ZrS3 (zirconium trisulfide) [#63]; DFT-LDA; electron effective mass: 0.69 m_0
O6Pb2ScTa [#14]; DFT (PBEsol); electron effective mass: 0.36 m_0
AsB2P [#160]; GLLB-SC; electron effective mass: 0.30 m_0
Cs4Ag2AsP [Amm2]; mBJ (remark: doubtful); electron effective mass: 0.44 m_0